NH3 adsorbate on the clean (111) surface of platinum, coverage 0.94 per nm², intact | rev-vdW-DF2 | shortest bond from adsorbate N to surface Pt: 2.12 Å
α-aluminium oxide (R-3c, rhombohedral), nitrogen–carbon defect pair (N_{O}–C_{O}), charge +2, spin 1/2, about C1 symmetry, nucleus: C with 1 N at 1.41 Å, 1 O at 1.49 Å and 3 Al at 2.14 to 2.26 Å, part of the defect and with the most spin | PBEsol on HSE06 geometries | isotropic ¹³C hyperfine coupling a: 70.1 MHz | axial ¹³C hyperfine coupling b (A∥ = a + 2b): 54.6 MHz | net spin on the atom (in its Voronoi cell): 0.498 electrons
bare (110)-oriented molybdenum surface, surface Mo atom (bonded to 10 Mo, and to 2 C of the adsorbate; 0.1 Å above the adsorbate-free surface's top heavy atom) beside reacted tricarbonyl(2,3-dimethylbutadiene)ruthenium (split into C8H10O2Ru (on Mo) and CO (on Mo)), coverage 0.89 per nm² | PBEsol ΔSCF on r2SCAN+rVV10 geometries (remark: its lab check passed, but had no case like this; other products may be lower) | core-level Mo 3d5/2 binding energy (from the Fermi level, calibrated to one measured line): 227.64 eV | core-level Mo 3d5/2 binding-energy shift (relative to the substrate's own line): -0.26 eV
a-SiO2 surface at a coverage of 4.1 OH/nm², band of the O-H stretch of weakly hydrogen-bonded OH bonded to Si (the higher in wavenumber of 2 such; one mode per cell) at the reacting site before the step O-H* + O-MoCl4* → (O)2MoCl3* + HCl (earlier: MoCl5 binds at O-H and loses Cl as HCl), 1.5 nm² cell | r2SCAN+rVV10 (remark: not checked against measurements; one small patch, and a learned potential made the glass) | infrared intensity (per cell, field normal to the surface): 83 km/mol
Cu (Fm-3m), free-standing 1.24 nm thick (111) film, 6 atomic layers, 300 K, current along [1-21] | PBEsol on rescaled r2SCAN geometries (remark: not checked against measurements) | ballistic conductance per width: 18.1 G₀/nm | ballistic conductance per cross-sectional area: 1.14 ×10¹⁵ S/m² | ratio to the bulk's ballistic conductance per area: 1.00 | ratio to the bulk's conductivity (at the same constant relaxation time): 0.984
hexafluorobutadiene adsorbed on hydroxylated hexagonal La2O3(0001), with 10.0 OH per nm², coverage 0.83 per nm², intact | ωB97M-V//r2SCAN+rVV10 (remark: not checked against measurements; one of several forms of this termination; the surface is metastable, as it has a lower form; a bond of the surface opens) | adsorption energy (negative if bound): -1.66 eV
non-crystalline In-Zn oxide of metal composition In:Zn = 1:5, In atom (bonded to 5 O; to 6 O without the defect; 2.51 Å from the defect) (the higher in coupling of 2 such) at an O vacancy (charge +2; the missing O was bonded to 3 In and 2 Zn; nearest metals In at 2.5 Å, In at 2.5 Å, Zn at 2.5 Å, In at 2.6 Å and Zn at 2.7 Å) | LAK on r2SCAN geometries (remark: such values missed their lab check, which had only other elements; a learned potential made the glass) | quadrupole coupling C_Q of ¹¹⁵In: 179 MHz
amorphous Ga2O3, O atom (bonded to 3 Ga at 1.82 to 1.95 Å) (the lower in coupling of 2 such), defect-free, quenched sample 2 | LAK on r2SCAN geometries (remark: such values missed their lab check; a learned potential made the glass) | quadrupole coupling C_Q of ¹⁷O: 4.16 MHz
oxidation of the germanium model compound GeH(OH)2–GeH3 at its Ge–Ge bond by the HO2⁻ anion in water, 3 further explicit waters, etchant at 1 mol/L, multistep oxidation | ωB97M-V/SMD//B3LYP-D4 (remark: this method missed its lab check) | electronic energy of the reactant complex relative to the separated reactants: -50.0 kJ/mol | electronic energy of the first transition state relative to the separated reactants (Ge-O forms): -32.9 kJ/mol | electronic energy of the intermediate relative to the separated reactants (adduct): -47.0 kJ/mol | electronic energy of the product complex relative to the separated reactants: -433.9 kJ/mol
c-silicon, oxygen substitutional (O_{Si}), charge -1, 1 unpaired electron, O relaxed off the site, like an interstitial beside a vacancy, no free-carrier scattering, 1e20 defects/cm³ | PBEsol (partly with r2SCAN force constants) + T-matrix and Boltzmann transport (remark: the same calculation in r2SCAN missed its lab check on dopants that give free carriers; leaves out scattering by the defect's spin or reorientation; from a small supercell, whose images affect the defect strongly; rough, as an atom is too loosely held to be harmonic; sensitive to a small gap between the defect's levels) | lattice thermal conductivity at 200 K: 63.0 W/(m K) | lattice thermal conductivity at 400 K: 37.0 W/(m K) | lattice thermal conductivity at 600 K: 27.2 W/(m K)
amorphous InGaZnO4 (cooled at 3 K/ps), O atom (bonded to 1 In, 1 Ga and 1 Zn; 2.60 Å from the defect) at an O vacancy holding one H (charge -1; as H on metal; the missing O was bonded to 1 In, 1 Ga and 2 Zn; nearest metals Ga at 1.2 Å, Ga at 1.7 Å, Ga at 2.8 Å, Zn at 3.0 Å and In at 3.3 Å) | HSE06 on r2SCAN geometries (remark: such values missed their lab check; a learned potential made the glass; it may ionize in a larger cell; metals trap two of the electrons, and in HSE06 such forms are almost never as stable as charge +1; the sign means little, as η is near 1) | quadrupole coupling C_Q of ¹⁷O: 4.80 MHz
silicon carbide (F-43m, cubic), S solute atom at an Si lattice site, coherent TB on (111),, a rotation twin, charge 0 | PBEsol on r2SCAN geometries (remark: not checked against measurements; a lower structure may be missing) | segregation energy (on the site nearest the fault plane, negative if bound): 0.154 eV | segregation energy (on the lowest site near the fault, negative if bound): 0.027 eV
rutile titania (P4_2/mnm, tetragonal), copper atom occupying a titanium lattice site (Cu_{Ti}), charge -2, spin 1/2, about C2h symmetry | PBEsol on HSE06 geometries | net spin on all the Cu atoms: 0.58 electrons | net spin on all the O atoms: 0.42 electrons | net spin on all the Ti atoms: 0.01 electrons
Mo(N(CH3)2)3 adsorbed on Si-terminated Mo3Si(110) | rev-vdW-DF2 | net Bader charge on the adsorbate: -0.09 e | work function change on adsorption (one adsorbate per 2.03 nm²): -0.82 eV | highest harmonic wavenumber of the adsorbate: 3020 cm-1
gas-phase dissociative electron attachment e⁻ + YMe2(OH) → YMe2⁻ + OH | B2GP-PLYP-D3(BJ)//ωB97X-D3(BJ) (remark: not checked against measurements) | thermochemical threshold energy at 0 K: 4.50 eV
MgPt5As (P4/mmm, tetragonal), r2SCAN structure | r2SCAN + SOC | product ρλ of resistivity and mean free path (constant mean free path, along a): 17.0 ×10⁻¹⁶ Ω m² | product ρλ of resistivity and mean free path (constant mean free path, along c): 19.5 ×10⁻¹⁶ Ω m² | product ρλ of resistivity and mean free path (constant mean free path, from the conductivity's mean over directions): 17.7 ×10⁻¹⁶ Ω m²